First-principles data

Calculations on MoO2Br2 adsorbed on a full inhibitor layer of bis(dimethylamino)dimethylsilane (bound by SiMe2(NMe2)2 + H* → SiC4H12N* + C2H7N; 2.1 per nm²), less one molecule per cell, on amorphous SiO2 with 4.1×10¹⁴ OH/cm² (cell footprint 1.45 nm²) with rev-vdW-DF2//r2SCAN+rVV10 (remark: not checked against measurements; one patch of a glass that a learned potential made; the reference layer relaxed to a lower form; the slab has a lower form) yield a non-dissociative adsorption energy (negative if bound) of -0.61 eV.